tetragonal Sc3TaCo4 (space group P4/mmm), neutral antisite Sc on the Ta sublattice, 32-atom cell by DFT-r2SCAN => density of states within about 0.4 eV of the Fermi energy 0.395 states/eV per atom, DOS spin polarization near E_F 39.53 %, total spin moment m_s of the cell 7.582 μB, maximum site-projected spin moment 1.188 μB